Q: What does PET-OMAD-S (machine-learned potential) give for PtAgCu2 in P4/mmm, #123?
A: The lowest ω_opt(Γ) (< 0 if imaginary) is -27.17 cm-1.

Task: estimate the SevenNet-0 (machine-learned potential) result for TiIr3O8 in Cmmm (+2% uniaxial strain along [001]).
Answer: E_strained − E_unstrained 2.756 meV atom⁻¹ and uniaxial tensile stress (negative in compression) 4.110 GPa

Task: estimate the DFT (PBE) result for TiSi2O6 in C2, #5 (-3.6% [010] uniaxial strain).
Answer: atomic volume 14.8 Å^3/atom

Q: What does HSE06@PBE give for WMoO6 in P4cc, #103 (biaxially strained by +2% in the (110) plane)?
A: The calculated Eg is 1.58 eV.